Computed values

With WC, we obtain for Sc2AlSi2 [#71] an electronic density of states near the Fermi level (within about 0.2 eV) of 0.512 states/eV per atom.

With PBEsol, we obtain for CuGaO2 (copper gallium oxide) [#122] an electronic density of states near the Fermi level (within about 0.2 eV) of 0.515 states/eV per atom.